## TaWRu4Ir2 in C2/m
rVV10 results
formation energy per atom: -0.27 eV/atom

## pyrite-type NiAs2 in Pa-3
SevenNet-l3i5 (machine-learned potential) results
formation energy per atom: -0.26 eV/atom

## AsBiGa2 in I-42d
LDA results
formation energy per atom: -0.12 eV/atom

## SrIn4AgPd2 in Immm
PET-OMat-S (machine-learned potential) results
formation energy per atom: -0.46 eV/atom

## CrCuTe4 in P2/m
HSE06 results
formation energy per atom: -0.24 eV/atom

## Cs2PdH2 in I4/mmm
PET-OMat-S (machine-learned potential) results
formation energy per atom: -0.25 eV/atom

## Al4PdSi in R-3m
r²SCAN results
formation energy per atom: -0.31 eV/atom

## AuCa2Pt in Amm2
optB86b-vdW results
remark: doubtful: it includes the strain energy of another functional's geometry
formation energy per atom: -0.88 eV/atom

## BaCu2Mg2 in I4/mmm
HSE06 results
formation energy per atom: -0.04 eV/atom

## Ti6SiSn2 in P-62m
r²SCAN+SOC results
formation energy per atom: -0.52 eV/atom

## NbO4Y in P2/c
HSE06 results
formation energy per atom: -3.31 eV/atom

## Hf3ZrCN3 in Pm-3m
SG4 results
formation energy per atom: -1.72 eV/atom